DFT results

[r²SCAN with HSE06 band edges] crystalline NbPt on amorphous Al2O3 with 4.5 O/nm² between them (remark: a learned potential made the glass; doubtful): p-type SBH = 3.841 eV
[r²SCAN with HSE06 band edges] amorphous HfSiO4 with a Co3Mg metal gate (remark: a learned potential made the glass; doubtful): p-type SBH = 4.935 eV
[r²SCAN with HSE06 band edges] amorphous ZrO2 with a CoZn metal gate (remark: a learned potential made the glass; doubtful): p-type SBH = 4.08 eV
[r²SCAN+rVV10 with HSE06 band edges] Cr(100)/1L Bi2Se3 (remark: the sheet didn't stay whole; this method failed a lab check: a barrier's change between two contacts, against spectra): p-type SBH = 1.216 eV
[r²SCAN with HSE06 band edges] crystalline Nb3TaN4 on amorphous HfO2 (remark: a learned potential made the glass; doubtful): p-type SBH = 4.362 eV
[r²SCAN with HSE06 band edges] amorphous ZrO2 with a crystalline Mo3Zn metal gate, with 4.5 O/nm² at the interface (remark: a learned potential made the glass; doubtful): p-type SBH = 3.574 eV
[r²SCAN+rVV10 with HSE06 band edges] Pm-3m LaPd3(110) on I4/mmm Bi2O2Se(103) (remark: this method failed a lab check: a barrier's change between two metals on one substrate): p-type SBH = 1.53 eV
[r²SCAN with HSE06 band edges] amorphous ZrO2 with a Co3Pt metal gate (remark: a learned potential made the glass; doubtful): p-type SBH = 3.384 eV
[r²SCAN with hybrid band edges] amorphous La0.6Si0.4O1.7/GaN insulator-semiconductor interface (remark: a learned potential made the glass): hole injection barrier = 0.787 eV
[r²SCAN with HSE06 band edges] amorphous HfSiO4 with a crystalline IrMo metal gate, with 7 O/nm² at the interface (remark: a learned potential made the glass; doubtful): p-type SBH = 3.265 eV
[r²SCAN with HSE06 band edges] amorphous ZrO2 with a largely disordered HfPt metal gate, with 7 O/nm² at the interface (remark: a learned potential made the glass; doubtful): p-type SBH = 4.065 eV
[r²SCAN with HSE06 band edges] amorphous ZrO2 with a crystalline Hf3AlN4 metal gate (remark: a learned potential made the glass; doubtful): p-type SBH = 3.097 eV
[r²SCAN with HSE06 band edges] crystalline NbTaC2 on amorphous HfSiO4 with 7 O/nm² between them (remark: a learned potential made the glass; doubtful): p-type SBH = 4.312 eV
[r²SCAN with HSE06 band edges] largely disordered Ba on amorphous HfO2 with 2 O/nm² between them (remark: a learned potential made the glass; doubtful): p-type SBH = 4.62 eV
[r²SCAN with HSE06 band edges] amorphous ZrO2 with a crystalline Hf3Ta metal gate, with 7 O/nm² at the interface (remark: a learned potential made the glass; doubtful): p-type SBH = 4.27 eV
[r²SCAN with hybrid band edges] amorphous Ti0.6Pr0.4O1.8/GaN insulator-semiconductor interface (remark: a learned potential made the glass; 4f levels left out): hole injection barrier = 0.831 eV